At the rev-vdW-DF2 level, CO* on Ru(10$\bar{1}$1) shows a shortest adsorbate-to-substrate C–Ru bond distance of 2.20 Å and a carbon–oxygen bond length in the adsorbate of 1.21 Å.